## ZrCuGa [No. 44]
DFT-r2SCAN results
bulk modulus B: 132 GPa